First-principles data

| crystal | symmetry | system | method | mean U by linear response in r2SCAN [eV] | mean V to the ligands by linear response in r2SCAN [eV] |
|---|---|---|---|---|---|
| MnPd₂F₆ | P3̄1m | element: Pd | r²SCAN+U+V | 4.08 | 0.82 |